Calculated properties

TiZrHfGeO8 (space group I-4)
functional: SevenNet-0 (machine-learned potential)
remark: doubtful: the cell and its end members may not have kept one structure
energy of mixing from HfZrTi2O8 and HfZrGe2O8 in the I-4 structure: -4.397 meV/atom